Within r2SCAN+rVV10, hexagonal RhTe(10$\bar{1}$0)/orthorhombic Sr$_{2}$In$_{2}$O$_{5}$(100) is found to have a minimum atom–atom distance between film and substrate of 1.97 Å.
Within r2SCAN+rVV10, tetragonal FePt(101)/tetragonal MgF$_{2}$(101) is found to have a minimum atom–atom distance between film and substrate of 2.04 Å and an interface dipole potential of 0.41 eV.
tetragonal ZnGeAs$_{2}$(100)/tetragonal MgGeP$_{2}$(001) was studied in r2SCAN+rVV10, where its d$_{min}$ across the interface equals 2.32 Å.
Within r2SCAN+rVV10, Fm-3m Au(100) on P213 RuSi(100) is found to have a minimum atom–atom distance between film and substrate of 2.40 Å and an interface dipole potential of 0.46 eV.
Within r2SCAN+rVV10, monoclinic Ni$_{5}$Ge$_{3}$(001)/monoclinic ScAl$_{3}$N$_{4}$(010) [wurtzite (11-20)] is found to have a minimum atom–atom distance between film and substrate of 1.92 Å and an interface dipole potential of 1.10 eV.
cubic TaN(100)/tetragonal Ca$_{4}$As$_{2}$O(001) was studied in r2SCAN+rVV10, where its minimum atom–atom distance between film and substrate equals 2.63 Å and its interface dipole potential equals 0.52 eV.
tetragonal TaRu(101)/rhombohedral GeSb$_{2}$Te$_{4}$(0001) was studied in r2SCAN+rVV10, where its minimum atom–atom distance between film and substrate equals 2.63 Å and its interface dipole potential equals 0.21 eV.
Within r2SCAN+rVV10, tetragonal RbN$_{3}$(001)/cubic InAs(100) is found to have a minimum atom–atom distance between film and substrate of 2.31 Å and an interface dipole potential of -0.62 eV.
Within r2SCAN+rVV10, orthorhombic ZrSi$_{2}$(021)/monoclinic ZrSe$_{3}$(001) is found to have a minimum atom–atom distance between film and substrate of 2.30 Å and an interface dipole potential of 0.05 eV.
Within r2SCAN+rVV10, orthorhombic TiSi(001)/rhombohedral Bi$_{2}$Se$_{3}$(0001) is found to have a minimum atom–atom distance between film and substrate of 2.52 Å and an interface dipole potential of -1.26 eV.
Within r2SCAN+rVV10, cubic Cu(110)/cubic FeSi(110) is found to have a minimum atom–atom distance between film and substrate of 2.36 Å and an interface dipole potential of -0.77 eV.
Fdd2 Y3Ge5(001) on Pm-3m BaZrO3(100) was studied in r2SCAN+rVV10, where its minimum atom–atom distance between film and substrate equals 2.02 Å and its interface dipole potential equals 1.42 eV.
hexagonal ZrNi$_{3}$(10$\bar{1}$0)/rhombohedral Bi$_{2}$Se$_{3}$(0001) was studied in r2SCAN+rVV10, where its minimum atom–atom distance between film and substrate equals 2.20 Å and its interface dipole potential equals -0.34 eV.
Within r2SCAN+rVV10, tetragonal Gd$_{2}$BiO$_{2}$(001)/hexagonal Si$_{3}$N$_{4}$(10$\bar{1}$0) is found to have a minimum atom–atom distance between film and substrate of 2.44 Å and an interface dipole potential of -1.27 eV.
cubic C(111)/hexagonal MgTe(10$\bar{1}$0) was studied in r2SCAN+rVV10, where its minimum atom–atom distance between film and substrate equals 2.16 Å.
rhombohedral MoB$_{2}$(10$\bar{1}$4)/orthorhombic SiB$_{3}$(110) was studied in r2SCAN+rVV10, where its minimum atom–atom distance between film and substrate equals 1.82 Å and its interface dipole potential equals 0.60 eV.
Within r2SCAN+rVV10, Fm-3m PtIn2(111) on P63/mmc GaSe(0001) is found to have a minimum atom–atom distance between film and substrate of 3.12 Å and an interface dipole potential of 0.06 eV.
Within r2SCAN+rVV10, tetragonal Ta$_{2}$Se(001)/TiO$_{2}$(100) [P4$_{2}$/mnm] is found to have a minimum atom–atom distance between film and substrate of 2.90 Å and an interface dipole potential of -1.74 eV.
Within r2SCAN+rVV10, tetragonal WSi$_{2}$(101)/hexagonal BaAgSb(0001) is found to have a minimum atom–atom distance between film and substrate of 3.35 Å and an interface dipole potential of 3.62 eV.
Within r2SCAN+rVV10, cubic Rh(111)/monoclinic V$_{2}$O$_{5}$(001) is found to have a minimum atom–atom distance between film and substrate of 1.91 Å and an interface dipole potential of -2.07 eV.
Within r2SCAN+rVV10, cubic LiZn(100)/orthorhombic CaNb$_{2}$O$_{4}$(100) is found to have a minimum atom–atom distance between film and substrate of 1.93 Å and an interface dipole potential of -0.35 eV.
Fm-3m ZrB12(110) on Ia-3 Y2O3(110) was studied in r2SCAN+rVV10, where its minimum atom–atom distance between film and substrate equals 1.48 Å and its interface dipole potential equals 2.18 eV.
Within r2SCAN+rVV10, P-6m2 TaN(11-20) on C2/c Nb2O5(100) is found to have a minimum atom–atom distance between film and substrate of 2.04 Å and an interface dipole potential of -0.28 eV.
Within r2SCAN+rVV10, cubic Nb(100)/cubic MgO(100) is found to have a minimum atom–atom distance between film and substrate of 2.44 Å and an interface dipole potential of 1.96 eV.
Within r2SCAN+rVV10, Pm-3m SrTiO3(100) on Cmc21 SrBi2Ta2O9(100) is found to have a minimum atom–atom distance between film and substrate of 1.94 Å and an interface dipole potential of -1.34 eV.
Within r2SCAN+rVV10, orthorhombic NiSi(001)/orthorhombic AgCu$_{2}$PS$_{4}$(110) is found to have a minimum atom–atom distance between film and substrate of 2.19 Å and an interface dipole potential of 0.20 eV.
Within r2SCAN+rVV10, tetragonal NbIr(110)/tetragonal HfO$_{2}$(001) is found to have a minimum atom–atom distance between film and substrate of 2.03 Å and an interface dipole potential of 0.73 eV.
cubic InTe(100)/rhombohedral SrZrN$_{2}$(10$\bar{1}$4) was studied in r2SCAN+rVV10, where its minimum atom–atom distance between film and substrate equals 2.15 Å and its interface dipole potential equals 1.39 eV.
Within r2SCAN+rVV10, tetragonal CrO$_{2}$(100)/monoclinic ZrO$_{2}$(110) is found to have a minimum atom–atom distance between film and substrate of 1.82 Å and an interface dipole potential of 1.24 eV.
Within r2SCAN+rVV10, cubic YPd$_{3}$(100)/cubic Ca$_{4}$Al$_{6}$O$_{13}$(100) is found to have a minimum atom–atom distance between film and substrate of 2.17 Å and an interface dipole potential of 2.25 eV.
tetragonal BaNb$_{7}$O$_{9}$(001)/orthorhombic Cu$_{2}$HgSiSe$_{4}$(010) was studied in r2SCAN+rVV10, where its minimum atom–atom distance between film and substrate equals 3.06 Å and its interface dipole potential equals -3.68 eV.
Within r2SCAN+rVV10, tetragonal Ti$_{2}$N(110)/tetragonal BaS$_{3}$(100) is found to have a minimum atom–atom distance between film and substrate of 2.40 Å and an interface dipole potential of -0.86 eV.